{"formula": "a-SiO₂ with 4.1 surface OH sites per nm²", "case": "etch step (*O)3SiF + COF2(g) → (*O)2SiF2 + *OCOF (COF2 breaking the Si-O back bond), reacting Si: initial d(Si-F) = 1.58 Å, d(Si-O) = 1.60, 1.61, 1.63 Å, 1.63 Å bond broken, 1.45 nm² supercell", "xc": "HSE06-D3(BJ)//r2SCAN+rVV10 with a CCSD(T) cluster correction", "remark": "r2SCAN+rVV10 missed its lab check on barriers; one patch of a glass that a learned potential made; one site of one small amorphous model; the reference surface relaxed to a lower form; the surface is metastable, as it has a lower form", "activation barrier (from the adsorbed state) [eV]": 2.17, "transition-state energy (relative to the separated reactants) [eV]": 1.75, "reverse barrier [eV]": 3.45, "overall barrier (largest rise from any state to a later one) [eV]": 2.17}
{"formula": "Cl-Si(100) surface (2×1, 1 Cl on each dimer atom)", "case": "etch step (*Si)2SiCl2 + HF(g) → (*Si)SiCl2F + *SiH (HF breaking the Si-Si back bond; once the site has reacted with 1 Cl2), simulation cell of 1.18 nm²", "xc": "rev-vdW-DF2//r2SCAN+rVV10", "remark": "r2SCAN+rVV10 missed its lab check on barriers; includes the strain of a crowded layer", "activation barrier (from the adsorbed state) [eV]": 1.13, "transition-state energy (relative to the separated reactants) [eV]": 0.98, "reverse barrier [eV]": 2.56, "overall barrier (largest rise from any state to a later one) [eV]": 1.13}